DFT results

formula & space group & system & functional & theoretical band gap [eV] \\
\hline
CrNbS$_4$ & Cmmm & treated as non-magnetic & DFT (PBEsol) & 0.00 \\